{"compound": "gaseous SiF3(Me-amd)", "system": "name: (N,N'-dimethylacetamidinato)trifluorosilane", "method": "ωB97M-V//ωB97X-D3(BJ)", "energy of the relaxed cation relative to the cation at the neutral geometry [eV]": -0.33}
{"compound": "SiH4 on fluorinated α-Al2O3(0001), bridging F density 15.3 × 10¹⁴ cm⁻²", "system": "molecular adsorption, coverage 0.73 nm⁻²", "method": "r2SCAN+rVV10", "total Bader charge summed over the adsorbate atoms, net of nuclear charge [e]": 0.02, "adsorption-induced vacuum level shift [eV]": 0.01}
{"compound": "dissociation of adsorbed (CH3)3CNH into adsorbed (CH3)3CN and H on Mo(321)", "method": "rev-vdW-DF2", "N-H bond length in the transition state (breaking bond) [Å]": 1.36, "magnitude of the imaginary frequency at the transition state in the rigid-slab approximation [cm^-1]": 1160, "net adsorbate charge at the transition state from Bader analysis [e]": -0.85, "zero-point energy correction to the forward activation energy [eV]": -0.20}
{"compound": "O vacancy near the interface of monoclinic HfO2(001) on amorphous SiO2", "system": "2.2 Å into the amorphous SiO2 from interface 1, total charge 0, reaction: among the atoms of Si-Si + a free H atom, a step that breaks Si-Si and Si-O and forms Si-H", "method": "r2SCAN", "remark": "one path at one site in one model; a more direct path may be much lower; not checked against measurements", "barrier height for the reverse reaction [eV]": 1.35}
{"compound": "amorphous 2:1:1 indium-gallium-zinc oxide", "system": "O atom (bonded to 1 In, 1 Ga and 1 Zn; 3.13 Å from the defect) at an O vacancy holding one H (charge -1; as H on metal; the missing O was bonded to 3 In and 1 Zn; nearest metals Ga at 1.6 Å, In at 1.7 Å, In at 2.4 Å, Zn at 3.0 Å and In at 3.6 Å)", "method": "LAK on r2SCAN geometries", "remark": "such values missed their lab check; a learned potential made the glass; metals trap two of the electrons, and in HSE06 such forms are almost never as stable as charge +1", "C_Q(¹⁷O) [MHz]": 4.26}
{"compound": "bare TiSi2 (001) substrate (C54 phase)", "system": "surface Ti atom (bonded to H and 8 Si, and to As of the adsorbate; level with the adsorbate-free surface's top heavy atom) beside reacted AsH3 (split into AsH2 (on Si and Ti) and H (on Si and Ti)), areal coverage of 0.64 per square nanometer", "method": "RPBE ΔSCF on r2SCAN+rVV10 geometries", "remark": "its lab check passed, but had no case like this; the thin slab distorts; the surface is metastable, as it has a lower form; other products may be lower", "Ti 2p3/2 CLS relative to the substrate component [eV]": 0.53}
{"compound": "the reaction H2O* → OH* + H* on Si-terminated CoSi2(111) precovered with 16.1 Si per nm²", "system": "1.12 nm² cell", "method": "RPBE//rev-vdW-DF2", "remark": "not checked against measurements", "ΔE_rxn (species adsorbed separately) [eV]": -1.11}
{"compound": "amorphous In-Zn mixed oxide with a molar In-to-Zn ratio of 1:2", "system": "Zn atom (bonded to 4 O; 3.79 Å from the defect) at an O vacancy (charge +2; the missing O was bonded to 4 In; nearest metals In at 2.4 Å, In at 2.4 Å, In at 2.5 Å, In at 2.7 Å and Zn at 3.0 Å)", "method": "r2SCAN", "remark": "not checked against measurements; a learned potential made the glass; the structure isn't a minimum in HSE06; without the cell's charged background, about 0.2 eV higher per unit of positive charge; with the core hole its sign may differ", "initial-state ΔBE(Zn 1s) vs. the Zn mean in the defect-free film [eV]": 0.22, "initial-state zinc 1s core-electron binding energy minus that of the same atom without the defect [eV]": 0.03}